Calculated properties

r²SCAN+U run on orthorhombic CsSrTiF6 (Imma, orthorhombic) finished: effective density of states for holes at T = 300 K = 1.3e+21 per cm³, separation of the two highest valence bands in the VBM spin channel = 0.00 eV